DFT results

At the r2SCAN-D4//ωB97X-D3(BJ) level, the formation of the SnH(SiH3)⁺/H⁻ ion pair (cation rearranged) in electron collisions with free SnH2(SiH3) molecules (remark: not checked against measurements) shows a reaction threshold energy from thermochemistry at 0 K of 8.96 eV.
According to r2SCAN-D4//ωB97X-D3(BJ), the gas-phase dissociative electron attachment e⁻ + SiCl2(OEt) → SiCl2 + OEt⁻ (remark: not checked against measurements) has a reaction threshold energy from thermochemistry at 0 K of 1.61 eV.
According to B2GP-PLYP-D3(BJ)//ωB97X-D3(BJ), the gas-phase dissociative electron attachment e⁻ + nPrOH → CH3CH2CHOH + H⁻ (parent molecule: 1-propanol) (remark: not checked against measurements) has a reaction threshold energy from thermochemistry at 0 K of 3.42 eV.
According to CCSD(T)//ωB97X-D3(BJ), F-atom loss on electron ionization of gaseous IrFCl2 (products: IrCl2⁺ + F + 2 e⁻) (remark: not checked against measurements) has a reaction threshold energy from thermochemistry at 0 K of 13.13 eV.
At the PBE0-D3(BJ)//ωB97X-D3(BJ) level, Cl-atom loss on electron ionization of gaseous SiCl2(NH2) (products: SiCl(NH2)⁺ + Cl + 2 e⁻) (remark: not checked against measurements) shows a reaction threshold energy from thermochemistry at 0 K of 11.69 eV.
According to r2SCAN-D4//ωB97X-D3(BJ), the gas-phase ion-pair formation e⁻ + Ru(acac)(cod) → Ru(acac)⁻ + cod⁺ + e⁻ (acac: acetylacetonato, cod: 1,5-cyclooctadiene) (remark: not checked against measurements) has a reaction threshold energy from thermochemistry at 0 K of 11.64 eV.
At the CCSD(T)//ωB97X-D3(BJ) level, the gas-phase ion-pair formation e⁻ + MoCpH → MoH⁺ + Cp⁻ + e⁻ (remark: not checked against measurements; some of this molecule's thresholds have a large triples correction; a ground state's spin is unsure) shows a reaction threshold energy from thermochemistry at 0 K of 9.08 eV.
At the ωB97M-V//ωB97X-D3(BJ) level, the gas-phase ion-pair formation e⁻ + SnH3(OSiMe3) → SnH2(OSiMe3)⁺ (rearranged) + H⁻ + e⁻ (remark: not checked against measurements) shows a reaction threshold energy from thermochemistry at 0 K of 8.75 eV.